Simulation summary

Formula; Symmetry; Theory; Remark; Heat of formation [eV/atom]
Sr2Ag3In; Cm; HSE06 hybrid DFT; -; -0.32
orthorhombic ordered PbGe0.25Sn0.75; Cmm2; r2SCAN+SOC; doubtful: it includes the strain energy of another functional's geometry; 0.15